With MACE-MPA-0 (machine-learned potential), we obtain for GeCO4 (space group P4/nbm) a ΔEf of -0.91 eV atom⁻¹.

Calculations on BiAsTe (space group P3m1) with vdW-DF-cx yield a ΔEf of -0.05 eV atom⁻¹.